Relaxed structures from a DFT study of SiCl4 adsorbed on Si-terminated tetragonal MoSi2(112) precovered with 14.5 F per nm²

They can include metastable forms and reference structures, such as a clean host or a free molecule. Learned potentials proposed many of the starting structures, and made any amorphous part.

A slab (Cl4F18Mo24Si61), relaxed in rev-vdW-DF2 with the first 48 atoms held:
107
Lattice="12.8556 0 0 -3.222 9.6417 0 0 0 27.5" pbc="T T F"
Si 3.178 3.18 6
Si 9.606 3.18 6
Si -0.039 6.394 6
Si 6.389 6.394 6
Si 3.172 9.608 6
Si 9.6 9.608 6
Si 5.609 2.397 6.673
Si 12.036 2.397 6.673
Si 2.392 5.611 6.673
Si 8.82 5.611 6.673
Si -0.825 8.825 6.673
Si 5.603 8.825 6.673
Mo 1.581 1.583 7.321
Mo 8.009 1.583 7.321
Mo 4.793 4.797 7.321
Mo 11.22 4.797 7.321
Mo 1.576 8.011 7.321
Mo 8.004 8.011 7.321
Si 3.982 0.769 7.968
Si 10.41 0.769 7.968
Si 0.765 3.983 7.968
Si 7.193 3.983 7.968
Si 3.977 7.197 7.968
Si 10.404 7.197 7.968
Si 3.196 3.199 8.641
Si 9.624 3.199 8.641
Si -0.02 6.413 8.641
Si 6.407 6.413 8.641
Si 3.191 9.627 8.641
Si 9.619 9.627 8.641
Mo 5.597 2.385 9.289
Mo 12.024 2.385 9.289
Mo 2.38 5.599 9.289
Mo 8.808 5.599 9.289
Mo -0.836 8.813 9.289
Mo 5.591 8.813 9.289
Si 1.57 1.571 9.937
Si 7.997 1.571 9.937
Si 4.781 4.785 9.937
Si 11.209 4.785 9.937
Si 1.564 7.999 9.937
Si 7.992 7.999 9.937
Si 4 0.787 10.609
Si 10.428 0.787 10.609
Si 0.784 4.001 10.609
Si 7.212 4.001 10.609
Si 3.995 7.215 10.609
Si 10.423 7.215 10.609
Mo 3.193 3.187 11.241
Mo 9.595 3.177 11.233
Mo -0.03 6.412 11.23
Mo 6.383 6.381 11.225
Mo 3.183 9.607 11.22
Mo 9.592 9.611 11.241
Si 5.603 2.33 11.889
Si 2.328 5.628 11.903
Si 5.589 8.748 11.898
Si 11.976 2.371 12.045
Si -0.888 8.81 12.043
Si 8.769 5.542 12.056
Si 8.003 1.574 12.426
Si 8.034 7.998 12.448
Si 1.624 1.637 12.519
Si 4.791 4.771 12.489
Si -1.596 4.859 12.495
Si 1.607 8.054 12.491
Mo 4.06 0.806 13.153
Mo 10.361 0.767 13.248
Mo 7.166 3.939 13.25
Mo 0.811 4.055 13.156
Mo 4.024 7.19 13.186
Mo 10.42 7.253 13.255
Si 3.141 3.148 13.806
Si 2.797 9.202 14.246
Si -0.371 6.011 14.356
Si 8.85 9.051 14.438
Si 8.75 2.43 14.519
Si 5.487 2.538 14.513
Si 2.544 5.538 14.521
Si 5.493 8.875 14.462
Si 5.592 5.774 14.566
F 0.699 7.177 14.947
F -0.085 2.964 14.978
F 9.525 6.087 15.035
F -0.051 9.627 15.04
Si 11.342 2.106 15.092
Si 8.13 5.193 15.11
Si -1.42 8.667 15.06
F 0.808 0.451 15.16
F 7.124 6.622 15.349
F 10.349 3.474 15.357
F -0.838 5.455 15.8
F 2.621 9.11 15.85
F 8.328 1.936 15.996
F 5.16 5.287 16.044
F 8.601 8.575 15.958
F 5.441 2.393 16.112
F 2.423 5.486 16.119
F 5.546 8.731 16.061
F 11.462 1.607 16.596
F 8.182 4.73 16.628
F -1.418 8.223 16.583
Cl 2.182 2.464 17.14
Cl 4.315 0.382 18.608
Si 3.323 2.137 18.821
Cl 4.619 3.679 19.058
Cl 2.059 2.036 20.409

A slab (Cl4F18Mo24Si61), relaxed in rev-vdW-DF2 with the first 48 atoms held:
107
Lattice="12.8556 0 0 -3.222 9.6417 0 0 0 27.5" pbc="T T F"
Si 3.178 3.18 6
Si 9.606 3.18 6
Si -0.039 6.394 6
Si 6.389 6.394 6
Si 3.172 9.608 6
Si 9.6 9.608 6
Si 5.609 2.397 6.673
Si 12.036 2.397 6.673
Si 2.392 5.611 6.673
Si 8.82 5.611 6.673
Si -0.825 8.825 6.673
Si 5.603 8.825 6.673
Mo 1.581 1.583 7.321
Mo 8.009 1.583 7.321
Mo 4.793 4.797 7.321
Mo 11.22 4.797 7.321
Mo 1.576 8.011 7.321
Mo 8.004 8.011 7.321
Si 3.982 0.769 7.968
Si 10.41 0.769 7.968
Si 0.765 3.983 7.968
Si 7.193 3.983 7.968
Si 3.977 7.197 7.968
Si 10.404 7.197 7.968
Si 3.196 3.199 8.641
Si 9.624 3.199 8.641
Si -0.02 6.413 8.641
Si 6.407 6.413 8.641
Si 3.191 9.627 8.641
Si 9.619 9.627 8.641
Mo 5.597 2.385 9.289
Mo 12.024 2.385 9.289
Mo 2.38 5.599 9.289
Mo 8.808 5.599 9.289
Mo -0.836 8.813 9.289
Mo 5.591 8.813 9.289
Si 1.57 1.571 9.937
Si 7.997 1.571 9.937
Si 4.781 4.785 9.937
Si 11.209 4.785 9.937
Si 1.564 7.999 9.937
Si 7.992 7.999 9.937
Si 4 0.787 10.609
Si 10.428 0.787 10.609
Si 0.784 4.001 10.609
Si 7.212 4.001 10.609
Si 3.995 7.215 10.609
Si 10.423 7.215 10.609
Mo 3.191 3.184 11.213
Mo 9.594 3.186 11.236
Mo -0.018 6.394 11.216
Mo 6.391 6.393 11.219
Mo 3.163 9.608 11.238
Mo 9.6 9.618 11.278
Si 2.417 5.539 11.902
Si 5.557 8.783 11.894
Si 5.548 2.337 11.962
Si 11.974 2.389 12.036
Si -0.871 8.839 11.998
Si 8.777 5.557 12.064
Si 4.832 4.813 12.416
Si 1.631 1.635 12.485
Si 7.994 1.606 12.451
Si -1.58 4.826 12.49
Si 7.981 7.973 12.484
Si 1.544 7.991 12.565
Mo 4.028 0.801 13.234
Mo 10.36 0.761 13.203
Mo 0.845 4.01 13.162
Mo -2.379 7.231 13.202
Mo 4.032 7.207 13.174
Mo 7.151 3.995 13.275
Si -0.068 6.332 13.729
Si 9.347 9.374 13.855
Si 2.753 9.124 14.312
Si 2.721 2.768 14.4
Si 5.588 5.785 14.489
Si 2.24 5.933 14.495
Si 5.633 8.788 14.474
Si 5.51 2.499 14.597
Si 8.77 2.49 14.553
F 0.555 0.738 14.883
F -0.267 3.165 15.011
F 9.769 5.916 14.988
Si 11.367 2.022 15.094
F 4.044 3.747 15.058
Si 8.185 5.363 15.105
F -0.207 9.383 15.158
F 7.593 6.906 15.312
F 10.211 3.347 15.425
Si -1.257 8.114 15.393
F 8.296 1.833 15.949
F 2.261 2.327 15.88
F 2.533 8.947 15.901
F 5.405 5.646 16.082
F 2.224 5.755 16.088
F 5.599 8.7 16.074
F 5.677 2.195 16.16
F -0.324 7.081 16.229
F 11.494 1.515 16.591
F 8.201 4.812 16.599
F -2.263 8.528 16.561
Cl 3.654 0.601 18.389
Cl 6.955 0.609 18.857
Cl 2.046 7.387 18.933
Si 1.981 9.368 19.39
Cl 1.686 9.597 21.391

A slab (Cl4F18Mo24Si61), relaxed in rev-vdW-DF2 with the first 48 atoms held:
107
Lattice="12.8556 0 0 -3.222 9.6417 0 0 0 27.5" pbc="T T F"
Si 3.178 3.18 6
Si 9.606 3.18 6
Si -0.039 6.394 6
Si 6.389 6.394 6
Si 3.172 9.608 6
Si 9.6 9.608 6
Si 5.609 2.397 6.673
Si 12.036 2.397 6.673
Si 2.392 5.611 6.673
Si 8.82 5.611 6.673
Si -0.825 8.825 6.673
Si 5.603 8.825 6.673
Mo 1.581 1.583 7.321
Mo 8.009 1.583 7.321
Mo 4.793 4.797 7.321
Mo 11.22 4.797 7.321
Mo 1.576 8.011 7.321
Mo 8.004 8.011 7.321
Si 3.982 0.769 7.968
Si 10.41 0.769 7.968
Si 0.765 3.983 7.968
Si 7.193 3.983 7.968
Si 3.977 7.197 7.968
Si 10.404 7.197 7.968
Si 3.196 3.199 8.641
Si 9.624 3.199 8.641
Si -0.02 6.413 8.641
Si 6.407 6.413 8.641
Si 3.191 9.627 8.641
Si 9.619 9.627 8.641
Mo 5.597 2.385 9.289
Mo 12.024 2.385 9.289
Mo 2.38 5.599 9.289
Mo 8.808 5.599 9.289
Mo -0.836 8.813 9.289
Mo 5.591 8.813 9.289
Si 1.57 1.571 9.937
Si 7.997 1.571 9.937
Si 4.781 4.785 9.937
Si 11.209 4.785 9.937
Si 1.564 7.999 9.937
Si 7.992 7.999 9.937
Si 4 0.787 10.609
Si 10.428 0.787 10.609
Si 0.784 4.001 10.609
Si 7.212 4.001 10.609
Si 3.995 7.215 10.609
Si 10.423 7.215 10.609
Mo 3.202 3.182 11.24
Mo 9.6 3.182 11.226
Mo 6.383 6.386 11.23
Mo 3.18 9.604 11.208
Mo 9.593 9.614 11.234
Mo -0.024 6.418 11.286
Si 5.612 2.307 11.912
Si 2.363 5.617 11.893
Si 11.988 2.361 12.042
Si -0.894 8.84 12.04
Si 5.565 8.755 11.958
Si 8.747 5.559 12.051
Si 8.028 1.591 12.399
Si 1.637 1.627 12.515
Si 4.81 4.764 12.493
Si 11.209 4.806 12.482
Si 1.616 8.048 12.489
Si 8.016 8.033 12.458
Mo 0.828 4.037 13.128
Mo 4.073 0.775 13.179
Mo 3.999 7.177 13.196
Mo 10.406 7.259 13.218
Mo 10.364 0.809 13.26
Mo 7.179 3.932 13.251
Si 3.149 3.134 13.796
Si -0.234 6.176 13.872
Si 8.784 2.459 14.489
Si 5.467 2.552 14.524
Si 2.616 5.48 14.52
Si 2.691 8.997 14.466
Si 8.831 9.085 14.46
Si 5.614 5.806 14.561
Si 5.468 8.925 14.589
F 0.067 2.949 14.964
F 9.587 6.085 15.018
F 0.78 0.43 15.145
F 7.247 0.391 15.113
Si 11.398 2.24 15.07
Si 8.177 5.199 15.093
Si -1.452 8.626 15.068
F -0.088 9.575 15.066
F 0.367 6.885 15.245
F 10.662 3.719 15.289
F 7.182 6.644 15.252
F 2.199 8.642 15.956
F 8.594 8.592 15.975
F 8.633 2.22 16.077
F 5.467 2.403 16.124
F 5.229 5.332 16.056
F 2.453 5.405 16.112
F 5.744 8.575 16.132
F 11.492 1.701 16.565
F 8.205 4.816 16.632
F -1.527 8.181 16.587
Cl 2.217 2.371 17.183
Cl 4.469 0.474 18.717
Si 3.384 2.182 18.866
Cl 4.597 3.799 19.026
Cl 2.141 2.08 20.471

A slab (Cl4F18Mo24Si61), relaxed in rev-vdW-DF2 with the first 48 atoms held:
107
Lattice="12.8556 0 0 -3.222 9.6417 0 0 0 27.5" pbc="T T F"
Si 3.178 3.18 6
Si 9.606 3.18 6
Si -0.039 6.394 6
Si 6.389 6.394 6
Si 3.172 9.608 6
Si 9.6 9.608 6
Si 5.609 2.397 6.673
Si 12.036 2.397 6.673
Si 2.392 5.611 6.673
Si 8.82 5.611 6.673
Si -0.825 8.825 6.673
Si 5.603 8.825 6.673
Mo 1.581 1.583 7.321
Mo 8.009 1.583 7.321
Mo 4.793 4.797 7.321
Mo 11.22 4.797 7.321
Mo 1.576 8.011 7.321
Mo 8.004 8.011 7.321
Si 3.982 0.769 7.968
Si 10.41 0.769 7.968
Si 0.765 3.983 7.968
Si 7.193 3.983 7.968
Si 3.977 7.197 7.968
Si 10.404 7.197 7.968
Si 3.196 3.199 8.641
Si 9.624 3.199 8.641
Si -0.02 6.413 8.641
Si 6.407 6.413 8.641
Si 3.191 9.627 8.641
Si 9.619 9.627 8.641
Mo 5.597 2.385 9.289
Mo 12.024 2.385 9.289
Mo 2.38 5.599 9.289
Mo 8.808 5.599 9.289
Mo -0.836 8.813 9.289
Mo 5.591 8.813 9.289
Si 1.57 1.571 9.937
Si 7.997 1.571 9.937
Si 4.781 4.785 9.937
Si 11.209 4.785 9.937
Si 1.564 7.999 9.937
Si 7.992 7.999 9.937
Si 4 0.787 10.609
Si 10.428 0.787 10.609
Si 0.784 4.001 10.609
Si 7.212 4.001 10.609
Si 3.995 7.215 10.609
Si 10.423 7.215 10.609
Mo 3.193 3.18 11.227
Mo 9.594 3.179 11.22
Mo 6.388 6.383 11.227
Mo 3.176 9.602 11.214
Mo 9.593 9.62 11.237
Mo -0.019 6.416 11.298
Si 5.561 2.349 11.897
Si 2.39 5.582 11.884
Si 5.597 8.735 11.94
Si 11.963 2.375 12.036
Si -0.885 8.829 12.027
Si 8.748 5.541 12.068
Si 7.998 1.569 12.378
Si 1.605 1.619 12.481
Si 4.832 4.764 12.473
Si 11.204 4.812 12.489
Si 8.02 8.032 12.458
Si 1.649 8.065 12.549
Mo 4.047 0.812 13.162
Mo 0.844 4.06 13.163
Mo 4.016 7.145 13.167
Mo 10.402 7.264 13.23
Mo 10.352 0.805 13.255
Mo 7.167 3.906 13.254
Si -0.249 6.211 13.879
Si 2.878 2.835 14.114
Si 2.904 9.291 14.307
Si 5.704 2.264 14.508
Si 2.495 5.596 14.477
Si 5.344 9.019 14.491
Si 8.786 9.077 14.476
Si 8.623 2.267 14.562
Si 5.607 5.765 14.552
F -0.002 2.982 14.975
F 9.541 6.106 15.03
F -0.051 9.526 15.037
Si 11.329 2.274 15.068
Si 8.165 5.169 15.104
Si -1.47 8.657 15.078
F 0.815 0.445 15.228
F 0.5 6.959 15.172
F 10.583 3.728 15.315
F 7.117 6.601 15.306
F 2.728 2.674 15.72
F 2.496 8.947 15.84
F 5.166 5.219 16.004
F 8.557 8.58 15.989
F 8.455 2.028 16.145
F 5.573 2.296 16.105
F 2.461 5.479 16.071
F 5.535 8.744 16.066
F 11.403 1.693 16.548
F 8.213 4.749 16.632
F -1.498 8.118 16.567
Cl 4.046 0.397 18.397
Cl 1.052 1.825 18.505
Cl 3.794 3.694 18.795
Si 2.955 1.896 19.238
Cl 2.904 1.646 21.257

A slab (F18Mo24Si60), relaxed in rev-vdW-DF2 with the first 48 atoms held:
102
Lattice="12.8556 0 0 -3.222 9.6417 0 0 0 27.5" pbc="T T F"
Si 3.178 3.18 6
Si 9.606 3.18 6
Si -0.039 6.394 6
Si 6.389 6.394 6
Si 3.172 9.608 6
Si 9.6 9.608 6
Si 5.609 2.397 6.673
Si 12.036 2.397 6.673
Si 2.392 5.611 6.673
Si 8.82 5.611 6.673
Si -0.825 8.825 6.673
Si 5.603 8.825 6.673
Mo 1.581 1.583 7.321
Mo 8.009 1.583 7.321
Mo 4.793 4.797 7.321
Mo 11.22 4.797 7.321
Mo 1.576 8.011 7.321
Mo 8.004 8.011 7.321
Si 3.982 0.769 7.968
Si 10.41 0.769 7.968
Si 0.765 3.983 7.968
Si 7.193 3.983 7.968
Si 3.977 7.197 7.968
Si 10.404 7.197 7.968
Si 3.196 3.199 8.641
Si 9.624 3.199 8.641
Si -0.02 6.413 8.641
Si 6.407 6.413 8.641
Si 3.191 9.627 8.641
Si 9.619 9.627 8.641
Mo 5.597 2.385 9.289
Mo 12.024 2.385 9.289
Mo 2.38 5.599 9.289
Mo 8.808 5.599 9.289
Mo -0.836 8.813 9.289
Mo 5.591 8.813 9.289
Si 1.57 1.571 9.937
Si 7.997 1.571 9.937
Si 4.781 4.785 9.937
Si 11.209 4.785 9.937
Si 1.564 7.999 9.937
Si 7.992 7.999 9.937
Si 4 0.787 10.609
Si 10.428 0.787 10.609
Si 0.784 4.001 10.609
Si 7.212 4.001 10.609
Si 3.995 7.215 10.609
Si 10.423 7.215 10.609
Mo 3.202 3.181 11.236
Mo 9.599 3.182 11.226
Mo 6.382 6.386 11.23
Mo 3.18 9.604 11.208
Mo 9.593 9.614 11.234
Mo -0.024 6.418 11.286
Si 5.614 2.307 11.912
Si 2.362 5.617 11.893
Si 11.988 2.362 12.042
Si -0.892 8.841 12.04
Si 5.562 8.755 11.96
Si 8.748 5.558 12.053
Si 8.028 1.591 12.401
Si 1.636 1.625 12.513
Si 4.809 4.764 12.496
Si 11.209 4.807 12.482
Si 1.618 8.049 12.49
Si 8.014 8.03 12.455
Mo 0.827 4.037 13.126
Mo 4.074 0.775 13.177
Mo 3.997 7.176 13.201
Mo 10.407 7.265 13.22
Mo 10.367 0.808 13.259
Mo 7.179 3.932 13.254
Si 3.151 3.134 13.777
Si -0.232 6.179 13.872
Si 8.791 2.462 14.489
Si 5.465 2.552 14.531
Si 2.614 5.469 14.522
Si 2.69 8.998 14.472
Si 8.826 9.078 14.457
Si 5.616 5.806 14.566
Si 5.468 8.928 14.589
F 0.078 2.948 14.972
F 9.59 6.088 15.018
F 7.251 0.394 15.11
Si 11.409 2.239 15.069
Si 8.182 5.2 15.096
Si -1.456 8.645 15.072
F -0.081 9.58 15.071
F 0.805 0.445 15.185
F 0.396 6.881 15.234
F 10.668 3.718 15.281
F 7.184 6.643 15.255
F 8.598 8.592 15.975
F 2.199 8.659 15.966
F 8.639 2.22 16.076
F 5.417 2.409 16.131
F 2.451 5.327 16.111
F 5.229 5.331 16.059
F 5.748 8.578 16.132
F 11.491 1.701 16.563
F 8.214 4.816 16.633
F -1.514 8.159 16.579
